Computed values

- orthorhombic Ni5Ge2 (space group Cccm), Ni_{Ge}^{0}, 28-atom host supercell: r2SCAN meta-GGA average displacement of first-nearest-neighbor atoms away from the defect site -0.007 Å, maximum atomic displacement in the host lattice 0.263 Å
- monoclinic Au4In (space group C2/m), V_{Au}^{0}, 30-atom host supercell: r2SCAN meta-GGA average displacement of first-nearest-neighbor atoms away from the defect site -0.069 Å, maximum atomic displacement in the host lattice 0.139 Å
- monoclinic InGa5As5Sb (space group Pm), V_{Ga}^{0} (site 5 of 5), 24-atom host supercell: r2SCAN meta-GGA average displacement of first-nearest-neighbor atoms away from the defect site -0.257 Å, maximum atomic displacement in the host lattice 0.381 Å
- Zr3GeN2 (space group P63/mmc), neutral N-on-Ge antisite, 36-atom cell: r2SCAN meta-GGA average displacement of first-nearest-neighbor atoms away from the defect site -0.019 Å, maximum atomic displacement in the host lattice 0.085 Å